Compound  System  Theory  Remark  Infrared intensity per cell for polarization perpendicular to the surface [km/mol]
alpha-cristobalite SiO2 (101) surface carrying 4.9 × 10¹⁴ single silanols/cm²  band of the C-H stretch of CH2 bonded to two C (the higher in wavenumber of 2 such; one mode per cell) at the reacting site after the step Ru(chd)(CO)3 → Ru(chd)(CO)2* + CO (chd = 1,3-cyclohexadiene), lateral cell size 1.6 nm²  r2SCAN+rVV10  not checked against measurements; the product may have lower forms  0.9